Calculated properties

planar-constrained hexagonal h-GaN with 33.3% of the cations replaced by Zn and 16.7% by Nb, fully relaxed, single Ga24Zn16Nb8N48 SQS; r²SCAN (remark: the same calculation in HSE06 missed its lab check); computed energy gap (counting any defect levels) 1.6 eV
polar orthorhombic (Pca21) Hf0.5Zr0.5O2 with Y on 18.8% of the cation sites and compensating vacancies on 4.69% of the O sites, stress-free, one quasi-random Hf13Zr13Y6O61 cell; HSE06 (remark: not checked against measurements; the polar phase is strongly distorted; a more distorted form of the stress-free polar phase is lower); computed energy gap (counting any defect levels) 5.4 eV
polar orthorhombic (Pca21) HfO2 with Ce on 6.25% of the cation sites, polar-phase (001) in-plane lattice, ε∥ = -2%, this phase in its lowest-energy epitaxial orientation, single quasirandom Hf30Ce2O64 supercell; PBEsol (remark: not checked against measurements); computed energy gap (counting any defect levels) 2.1 eV
Pca2₁ ZrO2 with 3.12% Ba on cation sites, compensated by vacancies on 1.56% of O sites, (001)-oriented film at +2% epitaxial strain, biaxial, one Zr31BaO63 special quasirandom structure, uniform switching in which polar layers become spacers and vice versa; HSE06 on r²SCAN+rVV10 geometries; computed energy gap (at the transition state) 5.2 eV
Pca2₁ Hf0.5Zr0.5O2 with 3.12% Be on cation sites, compensated by vacancies on 1.56% of O sites, (111) film, εxx = εyy = -2%, single SQS cell (Zr16Hf15BeO63); r²SCAN+rVV10 (remark: not checked against measurements); computed energy gap (counting any defect levels) 4.3 eV
polar orthorhombic (Pca21) HfO2 with Ti on 6.25% of the cation sites, (001) film at -2% biaxial strain, one quasi-random Hf30Ti2O64 cell, lowest unconstrained path found for polarization reversal in 32 formula units; HSE06 on r²SCAN+rVV10 geometries; computed energy gap (at the transition state) 4.8 eV
perovskite cell of 8 SrTiO3 units with co-substitution of 6 Sr by Y and 6 Ti by Al, one quasi-random cell, stress-free, space group Pm; DD-PBE0 on r²SCAN+rVV10 geometries (remark: not checked against measurements); computed energy gap 5.0 eV
polar orthorhombic (Pca21) Hf0.5Zr0.5O2 with Ti on 25% of the cation sites, fully relaxed, single Hf12Zr12Ti8O64 SQS; r²SCAN+rVV10 (remark: not checked against measurements); computed energy gap (counting any defect levels) 3.1 eV
rock salt GaN with Zn on 12.5% of the cation sites and Hf on 12.5% of the cation sites, stress-free, one quasi-random Ga36Zn6Hf6N48 cell; LDA (remark: the same calculation in HSE06 missed its lab check); computed energy gap (counting any defect levels) 0.9 eV
SrTiO3 in the perovskite structure with 1 vacant Ti site and 2 vacant O sites for every 8 formula units, space group P1, fully optimized lattice, most stable atomic arrangement found; DD-PBE0 on r²SCAN+rVV10 geometries (remark: not checked against measurements); computed energy gap 3.5 eV
HfO2, polar orthorhombic phase (Pca21), (011) film, -2% epitaxial strain; HSE06 on r²SCAN+rVV10 geometries (remark: not checked against measurements); computed energy gap 6.1 eV
wurtzite GaN containing 33.3 at.% lanthanum relative to total cations, (0001) film, εxx = εyy = +2%, single SQS cell (Ga32La16N48); PBEsol (remark: the same calculation in HSE06 missed its lab check); computed energy gap (counting any defect levels) 1.1 eV
bulk PbTiO3 crystal with tetragonal P4mm symmetry, at -2% biaxial strain in its (001) plane; r²SCAN+rVV10 (remark: not checked against measurements); computed energy gap 2.1 eV
AlN in the flat-layer P6_3/mmc-type hexagonal structure (planarity imposed), 16.7% of cation sites occupied by Sc, in-plane cell vectors of the wurtzite phase's (0001) plane scaled by -3% biaxial strain, one special quasi-random Al40Sc8N48 cell; HSE06 on r²SCAN+rVV10 geometries (remark: this method missed its lab check); computed energy gap (counting any defect levels) 3.4 eV
polar orthorhombic (Pca21) ZrO2 with Ca on 3.12% of the cation sites and compensating vacancies on 1.56% of the O sites, (111) film at -2% biaxial strain, one quasi-random Zr31CaO63 cell; r²SCAN (remark: not checked against measurements); computed energy gap (counting any defect levels) 4.0 eV
polar orthorhombic (Pca21) HfO2 with Ba on 6.25% of the cation sites and compensating vacancies on 3.12% of the O sites, (001) film at +2% biaxial strain, one quasi-random Hf30Ba2O62 cell; HSE06 on r²SCAN+rVV10 geometries (remark: not checked against measurements); computed energy gap (counting any defect levels) 5.3 eV
layered Ruddlesden-Popper perovskite Sr3Ti2O7, (001) epitaxial film at a biaxial misfit strain of -1%, I4/mmm phase; DD-PBE0 on r²SCAN+rVV10 geometries (remark: not checked against measurements); computed energy gap 3.7 eV
Al0.67Sc0.33N in the flat-layer P6_3/mmc-type hexagonal structure (planarity imposed), 16.7% of cation sites occupied by B, in-plane cell vectors of the wurtzite phase's (0001) plane scaled by 0% biaxial strain, one special quasi-random Al24Sc16B8N48 cell; HSE06 on r²SCAN+rVV10 geometries (remark: this method missed its lab check); computed energy gap (counting any defect levels) 2.5 eV
polar orthorhombic (Pca21) Hf0.5Zr0.5O2, (011) film at -3% biaxial strain, one quasi-random Hf16Zr16O64 cell; r²SCAN (remark: not checked against measurements); computed energy gap 4.5 eV
rock salt Al0.75Sc0.25N with P on 8.33% of the anion sites, fully relaxed, single Al36Sc12P4N44 SQS; r²SCAN+rVV10 (remark: the same calculation in HSE06 missed its lab check); computed energy gap (counting any defect levels) 1.3 eV
ZnO in the flat-layer P6_3/mmc-type hexagonal structure (planarity imposed), 33.3% of cation sites occupied by Mg, in-plane cell vectors of the wurtzite phase's (0001) plane scaled by +2% biaxial strain, one special quasi-random Zn32Mg16O48 cell; HSE06 on r²SCAN+rVV10 geometries (remark: this method missed its lab check); computed energy gap (counting any defect levels) 3.6 eV
bilayer α-In2Se3 with AbBcA BaCcB stacking (tetrahedral sides facing away from each other), εxx = εyy = -1%, atomic planes listed from the bottom, A/B/C for anions and a/b/c for cations; r²SCAN+rVV10 (remark: not checked against measurements; a layer's own planes slip at some shifts, so it may keep its form only by symmetry); computed energy gap 1.1 eV
antiparallel bilayer of WSi2N4 in AbBcBbA CbBaBbC stacking, stacking listed bottom to top, anions in uppercase; r²SCAN+rVV10 (remark: not checked against measurements); computed energy gap 2.2 eV
polar orthorhombic (Pca21) HfO2 with La on 12.5% of the cation sites and compensating vacancies on 3.12% of the O sites, stress-free, one quasi-random Hf28La4O62 cell; HSE06 (remark: not checked against measurements; the polar phase is strongly distorted); computed energy gap (counting any defect levels) 5.7 eV
α-PbO2-type TiO2 with 2 Sb for Ti and 2 N for O in 8 formula units, lowest arrangement found, stress-free, space group Pc; HSE06 on r²SCAN+rVV10 geometries (remark: not checked against measurements; the α-PbO2-type cell's phonons weren't tested); computed energy gap 3.0 eV
P21/c monoclinic phase of HfO2 with Al dopants at 12.5% of cation sites and charge-neutralizing O vacancies at 3.12% of sites, polar-phase (001) in-plane lattice, ε∥ = 0%, this phase in its lowest-energy epitaxial orientation, single quasirandom Hf28Al4O62 supercell; r²SCAN+rVV10 (remark: not checked against measurements); computed energy gap (counting any defect levels) 4.5 eV
Pca2₁ HfO2 with 3.12% Sr on cation sites, compensated by vacancies on 1.56% of O sites, biaxially strained (-1%) (001) film, single Hf31SrO63 SQS, coherent polarization reversal, O-crossing path through Pbcm (cation planes traversed); HSE06 on r²SCAN+rVV10 geometries; computed energy gap (at the transition state) 5.0 eV
rocksalt-structured AlN with 25% of its cation sites taken by Zn and 25% by Ti, fully relaxed, single Al24Zn12Ti12N48 SQS; HSE06 on r²SCAN+rVV10 geometries (remark: this method missed its lab check); computed energy gap (counting any defect levels) 2.0 eV
polar orthorhombic (Pca21) HfO2 with Sn on 6.25% of the cation sites, fully relaxed, single Hf30Sn2O64 SQS; r²SCAN+rVV10 (remark: not checked against measurements); computed energy gap (counting any defect levels) 4.5 eV
wurtzite AlN containing 25 at.% scandium relative to total cations, fully relaxed, single Al36Sc12N48 SQS; HSE06 (remark: this method missed its lab check); computed energy gap (counting any defect levels) 4.8 eV
wurtzite Al0.83Sc0.17N with Lu on 8.33% of the cation sites, stress-free, one quasi-random Al36Sc8Lu4N48 cell, lowest unconstrained path found for polarization reversal in 48 formula units; HSE06 on r²SCAN+rVV10 geometries; computed energy gap (at the transition state) 4.2 eV
Pca21-phase ZrO2 doped with 6.25% La and 3.12% Ti (cation-site basis) and containing 1.56% compensating O vacancies (O-site basis), zero stress, one Zr29La2TiO63 SQS supercell, coherent switching, oxygen moving across the cation planes, Pbcm pathway; HSE06 on r²SCAN+rVV10 geometries; computed energy gap (at the transition state) 4.5 eV